Calculated properties

With WC, we obtain for KLiZnS2 (I-4m2) a formation energy per atom of -1.2 eV per atom.